Q: What does DFT-HSE06 give for Bi1 F1 O3 S1 (0 1 0) in P21/m (thickness t = 14.2 Å)?
A: The ionisation energy is 7.10 eV.